DFT results

compound, symmetry, system, method, calculated VBM–CBM gap [eV]
monoclinic C4 Nb3 Sc2, C2/m, -, HSE06, 0.00
orthorhombic Ni1 Sc3 Zn2, Cmmm, -, HSE06, 0.00
BaIn2Ga, Amm2, "(010) surface, 5.0 Å film", HSE06, 0.00
tetragonal Bi1 Ga2 P1(110) surface, I-42d, thickness t = 6.2 Å, HSE06, 0.43